Computed values

PBEsol predicts that Ta2O5 [Cmmm] (+3% uniaxial strain along [100]) (remark: doubtful) has an average electron effective mass of 0.39 mₑ.
RPBE predicts that Mn$_2$OS [P$\bar{4}$m2] (remark: doubtful) has an average electron effective mass of 1.12 mₑ.